Co2TiZrP2 (space group P-4m2) by DFT-r2SCAN -> E_f -1.01 eV per atom